Task: estimate the hybrid DFT (HSE06) result for N on O's site near the interface of amorphous SiO2 on amorphous InGaZnO4 (model 2) (6.4 Å into the amorphous InGaZnO4 from interface 1) (remark: one site in one model; the glass itself may hold the carrier; includes a wider rearrangement of the stack; an unsure charge correction; this method missed its lab check).
Answer: thermodynamic transition level ε(+5/+4) relative to the valence band maximum of amorphous InGaZnO₄ 0.92 eV